Computed values

| Crystal | Symmetry | Functional | Resistivity × MFP, worst axis [×10⁻¹⁶ Ω m²] |
|---|---|---|---|
| ClPtTe | P42/mmc, no. 131 | r2SCAN+rVV10 | 109 |